TiSi$_{2}$O$_{6}$ (space group C2/c, monoclinic); r²SCAN; bulk modulus: 114 GPa